Calculated properties

## tetragonal Ta4BeAl(100) slab (space group P4/mcc)
r2SCAN results
r²SCAN adsorption energy of F: -2.226 eV

## cubic Nb4Al2C(111) slab (space group Fd-3m)
r2SCAN results
r²SCAN adsorption energy of F: -2.716 eV